{"formula": "thermal Rh ALD (precursor: Rh(COD)Cp, reactant: H2O, substrate: Rh(100))", "case": "doses: 10 Pa for 2 s then 100 Pa for 10 s, with 5 s purges, cod: 1,5-cyclooctadiene", "xc": "a mean-field microkinetic model on rev-vdW-DF2 (worse than guessing on published processes)", "remark": "this model missed its lab check; the model has no sink for the precursor's carbon, so any that stays limits growth; saturation is unsure, as dense layers rebuild the surface; self-limited growth", "net GPC (Rh, 300 °C) [atoms/nm²]": 1.4, "net GPC (Rh, 400 °C) [atoms/nm²]": 1.2}